compound  symmetry  case  observed  method  remark  result
ordered AlSe₀.₅S₀.₅  -  2D form, using the Ga₂SeS cell parameters  -  DFT (PBEsol)  without LO-TO splitting  highest optical phonon frequency at Γ 469 1/cm
FePt₃  No. 123  -  FePt3 (phase not stated): ordered moment 3.3 μB (for Fe)  DFT (PBEsol)  -  average DOS within approximately ±0.4 eV of the Fermi level 0.899 states/eV per atom; maximum local spin moment 3.309 μB
Na₂MnFeF₇  No. 74  -  -  PBE+U  -  net magnetic moment μ 0.0 μB/atom
Cd3Hg3S4Se2  P3m1  -  -  Stillinger-Weber (force field)  -  cell volume per atom 26 Å³/atom
WNbCSi  R3m  +3.6% biaxial strain in the (0001) plane  -  DFT (PBEsol)  -  average DOS within approximately ±0.2 eV of the Fermi level 0.709 states/eV per atom; mean magnitude of the group velocity on the Fermi surface 3.910 10⁵ m/s; total energy per atom referenced to zero strain 20.39 meV/atom; mean in-plane stress (negative in compression) 7.191 GPa
Cd₆S₃Se₂Te  No. 156  -1.5% isotropic strain within the (0001) plane  -  Stillinger-Weber (force field)  -  cell volume per atom 27 Å³/atom
GeSn5N8  F-43m  -  -  PET-OMAD-S (machine-learned potential)  -  lowest zone-centre optic mode frequency (negative when imaginary) 94.37 1/cm
cubic K₂SnCl₆  No. 225  -  formation enthalpy -1482 kJ/mol (cubic)  SevenNet-0 (machine-learned potential)  -  formation energy from the elements -1.5 eV/atom